First-principles data

Formula, Symmetry, System, Method, Remark, Result
N2OTi6, P-31m, "Bi replacing Ti, 5.56% Bi", GGA-PBEsol, -, mean density of states in a window of roughly ±0.4 eV centred on EF 0.670 states/eV per atom
calcium platinum nickel germanide Ca2Pt4NiGe3, P-4m2, "neutral Ca vacancy defect, 30-atom cell", HSE, -, mean density of states in a window of roughly ±0.4 eV centred on EF 0.454 states/eV per atom
manganese hafnium arsenide MnHfAs2, P-3m1, "P replacing As (next to 6 Hf), 6.25% P", GGA-PBEsol, -, mean density of states in a window of roughly ±0.4 eV centred on EF 0.505 states/eV per atom; spin polarisation near the Fermi level -8.55 %; total magnetic moment per cell 25.48 μB; maximum spin magnetic moment on a single atom 3.128 μB
Ge4Si3Sn5, Cm, -, HSE, -, mean density of states in a window of roughly ±0.4 eV centred on EF 0.067 states/eV per atom
CaRh3GaGe, P-6m2, "Cu substituting for Ga, 1 in 6", r²SCAN, -, mean density of states in a window of roughly ±0.4 eV centred on EF 0.485 states/eV per atom
D019 Ir3Mo, -, "Au replacing Ir, 1 in 18", r²SCAN, -, mean density of states in a window of roughly ±0.4 eV centred on EF 0.661 states/eV per atom
AlAsGa2N2, P3m1, "Si replacing Al (3-fold site), 1 in 6", r²SCAN, -, mean density of states in a window of roughly ±0.4 eV centred on EF 0.151 states/eV per atom
Li2ZnSi, P-3m1, -, GGA-PBEsol, -, mean density of states in a window of roughly ±0.4 eV centred on EF 0.082 states/eV per atom
PSb2Y3, Fmmm, -, AM05, -, mean density of states in a window of roughly ±0.4 eV centred on EF 0.140 states/eV per atom
yttrium scandium antimonide Y3Sc2Sb3, P6_3/mcm, "La replacing Y, 16.7% La", r²SCAN, -, mean density of states in a window of roughly ±0.4 eV centred on EF 0.802 states/eV per atom
VW2Si6, C222, -, r²SCAN, -, mean density of states in a window of roughly ±0.4 eV centred on EF 0.264 states/eV per atom
rock-salt CdSe, -, -, mBEEF, -, mean density of states in a window of roughly ±0.4 eV centred on EF 0.288 states/eV per atom
intermetallic Y3Ru3Ga8, C2/m, -, r2SCAN+SOC, -, mean density of states in a window of roughly ±0.4 eV centred on EF 0.490 states/eV per atom
Nb6CN2, P312, -, OFR2, -, mean density of states in a window of roughly ±0.4 eV centred on EF 0.368 states/eV per atom
cobalt nickel silicide CoNi4Si10, I4/m, -, r²SCAN, -, mean density of states in a window of roughly ±0.4 eV centred on EF 0.195 states/eV per atom
titanium cobalt ruthenium silicide Ti3Co2RuSi3, Amm2, -, SG4, "doubtful: the average over energy may be far from the value at the Fermi level itself, and can even change the other way", mean density of states in a window of roughly ±0.4 eV centred on EF 0.659 states/eV per atom
Mo3Se6TaTe2, P-6m2, "In replacing Mo (site 2 of 2), 16.7% In", optB88-vdW, -, mean density of states in a window of roughly ±0.4 eV centred on EF 0.353 states/eV per atom
intermetallic CaAu2In, P6_3/mmc, "Zn replacing In, 1 in 8", BEEF-vdW, -, mean density of states in a window of roughly ±0.4 eV centred on EF 0.438 states/eV per atom
lanthanum aluminum oxide La3AlO, Pm-3m, "S replacing O, 1 in 8", r2SCAN+D3(BJ), -, mean density of states in a window of roughly ±0.4 eV centred on EF 0.654 states/eV per atom
magnesium copper oxide Mg3CuO4, Pm-3m, -, r2SCAN-L, -, mean density of states in a window of roughly ±0.4 eV centred on EF 0.175 states/eV per atom; alloy formation enthalpy from the Fm-3m parent compounds MgO and CuO -18.43 meV atom⁻¹
GdPd2SiGe, Cmcm, -, r²SCAN, -, mean density of states in a window of roughly ±0.4 eV centred on EF 0.476 states/eV per atom; spin polarisation near the Fermi level -7.83 %; G_VRH 50.30 GPa; Young's modulus (Voigt–Reuss–Hill average) 133.5 GPa; maximum zone-centre vibrational frequency of the computational cell 357.2 cm⁻¹; maximum spin magnetic moment on a single atom 7.126 μB
silver indium selenide AgInSe2, R-3m, "Au replacing Ag, 1 in 7", optB88-vdW, -, mean density of states in a window of roughly ±0.4 eV centred on EF 0.360 states/eV per atom
tantalum ruthenium carbide Ta16Ru2C9, C2/m, close pair, HSEsol, -, mean density of states in a window of roughly ±0.4 eV centred on EF 0.322 states/eV per atom
Pd3Cu3Ga2, Pmmm, -, r²SCAN, -, mean density of states in a window of roughly ±0.4 eV centred on EF 0.292 states/eV per atom
Bi4SbY5, Immm, -, LDA, -, mean density of states in a window of roughly ±0.4 eV centred on EF 0.173 states/eV per atom
intermetallic Zr3PtNi2Zn3, P31m, "neutral Zr-on-Ni antisite, 27-atom cell", HSE, -, mean density of states in a window of roughly ±0.4 eV centred on EF 0.518 states/eV per atom
intermetallic Ti2TaAl9, P-1, "Cd replacing Al (site 3 of 4), 1 in 18", GGA-PBEsol, -, mean density of states in a window of roughly ±0.4 eV centred on EF 0.406 states/eV per atom
intermetallic Y6RhZn, C2/m, "Ga replacing Zn, 1 in 4", vdW-DF-C09, -, mean density of states in a window of roughly ±0.4 eV centred on EF 1.284 states/eV per atom
TiTaO4, Cmm2, -, r²SCAN, -, mean density of states in a window of roughly ±0.4 eV centred on EF 0.291 states/eV per atom; spin polarisation near the Fermi level 66.60 %; maximum spin magnetic moment on a single atom 0.719 μB
In3N2P, Cmc21, -, r²SCAN, -, mean density of states in a window of roughly ±0.4 eV centred on EF 0.051 states/eV per atom
intermetallic Ba2ZnAl2, C2/m, "Hg replacing Zn, 1 in 7", r2SCAN+SOC, -, mean density of states in a window of roughly ±0.4 eV centred on EF 0.710 states/eV per atom
Ru3Ge7, Im-3m, "neutral Ge vacancy (4-fold site), 40-atom cell", LDA, -, mean density of states in a window of roughly ±0.4 eV centred on EF 0.486 states/eV per atom